Calculated properties

## YAl5N6 (P2/m)
DFT (PBEsol) results
crystallographic density Dx: 4.537 g/cm3
nearest-neighbor distance averaged over all atoms: 2.038 Å
lattice parameter along the a axis: 5.172 Å
unit-cell parameter b: 2.983 Å
c-axis length: 7.305 Å
β angle of the conventional unit cell: 90.15 degrees

## Hf3O14SnY4 (R-3m)
r2SCAN meta-GGA results
crystallographic density Dx: 7.221 g/cm3
nearest-neighbor distance averaged over all atoms: 2.110 Å
lattice parameter along the a axis: 7.382 Å
c-axis length: 18.04 Å
average nearest-neighbor distance around Hf (CN = 6): 2.059 Å

## As2H18Na3P (P-3m1)
DFT (PBE) results
crystallographic density Dx: 1.990 g/cm3
nearest-neighbor distance averaged over all atoms: 1.699 Å
lattice parameter along the a axis: 6.503 Å
c-axis length: 6.103 Å
average nearest-neighbor distance around P (CN = 6): 1.509 Å
average nearest-neighbor distance around As (CN = 6): 1.639 Å

## Al3As4B2GaP2 (Cm)
DFT (PBE) results
crystallographic density Dx: 3.868 g/cm3
nearest-neighbor distance averaged over all atoms: 2.215 Å
lattice parameter along the a axis: 14.18 Å
unit-cell parameter b: 3.725 Å
c-axis length: 8.984 Å
β angle of the conventional unit cell: 105.0 degrees

## SiGe7 (P-43m)
DFT (PBEsol) results
crystallographic density Dx: 4.932 g/cm3
nearest-neighbor distance averaged over all atoms: 2.434 Å
lattice parameter along the a axis: 5.653 Å
average nearest-neighbor distance around Ge (CN = 4): 2.452 Å
average nearest-neighbor distance around Si (CN = 4): 2.420 Å

## Hf3SnSe3S5 (Cm)
PBE+D3(BJ) results
crystallographic density Dx: 6.318 g/cm3
nearest-neighbor distance averaged over all atoms: 2.576 Å
lattice parameter along the a axis: 12.72 Å
unit-cell parameter b: 7.382 Å
c-axis length: 5.885 Å
β angle of the conventional unit cell: 90.33 degrees

## L12 Cu3Fe
DFT (PBEsol) results
remark: not the ground state
crystallographic density Dx: 8.900 g/cm3
nearest-neighbor distance averaged over all atoms: 2.533 Å
lattice parameter along the a axis: 3.583 Å
average nearest-neighbor distance around Cu (CN = 12): 2.533 Å
average nearest-neighbor distance around Fe (CN = 12): 2.533 Å

## Ba3O9SnZr2 (Cmmm)
DFT (PBE) results
crystallographic density Dx: 6.374 g/cm3
nearest-neighbor distance averaged over all atoms: 2.269 Å
lattice parameter along the a axis: 5.939 Å
unit-cell parameter b: 17.81 Å
c-axis length: 4.221 Å
average nearest-neighbor distance around Zr (CN = 6): 2.107 Å